Simulation summary

We ran SevenNet-0 (machine-learned potential) on Ba2Zr2N5 [P4/mmm, #123] (lattice fixed to that of Ba2Zr2O5) and found that its K_0 is 115 GPa.

When InGaCl6 [C2, #5] is calculated with HSE06+D3, the K_0 is 15 GPa.

We ran HSE06 hybrid DFT on BiGaSeO6 [P312, #149] (lattice fixed to that of BiGaTeO6) and found that its K_0 is 117 GPa.

We ran r2SCAN meta-GGA on KLaHf2O6 [P4/mmm, #123] (lattice fixed to that of KLaTi2O6) and found that its K_0 is 316 GPa.

We ran HSE12 on TaMnPd6 [P4/mmm, #123] (under 10 GPa pressure) and found that its K_0 is 231 GPa.

When fcc Cu is calculated with MACE-MPA-0 (machine-learned potential), the K_0 is 131 GPa. Measurements on it find a bulk modulus of 140 GPa (293 K, soft).

We ran MACE-MPA-0 (machine-learned potential) on In5GaP3Sb3 [P3m1, #156] and found that its K_0 is 49 GPa.

We ran DFT (PBEsol) on Rh7Au [Fm-3m, #225] and found that its K_0 is 276 GPa.

When CoPt7 [Fm-3m, #225] is calculated with SevenNet-0 (machine-learned potential), the K_0 is 236 GPa.

We ran PET-OMAD-S (machine-learned potential) on Sr2GaTe4 [P2_1/m, #11] and found that its K_0 is 28 GPa.

When KLiTlAs [R3m, #160] is calculated with DFT (PBEsol), the K_0 is 21 GPa.

When MoRh2Al3 [P4/mmm] is calculated with PET-OMat-S (machine-learned potential), the K_0 is 180 GPa.

We ran PET-OMat-S (machine-learned potential) on Ni3Sn [I4/mmm, #139] and found that its K_0 is 163 GPa.

When Ba5As2OTe [P4/mmm] (on the lattice of Ba5Sb2OTe) is calculated with r2SCAN meta-GGA, the K_0 is 27 GPa.

We ran EAM (force field) on CoPt2Ni5 [I4/mmm, #139] and found that its K_0 is 183 GPa.

We ran PET-MAD-S 1.6 (machine-learned potential) on TaRu7 [Fm-3m, #225] and found that its K_0 is 250 GPa.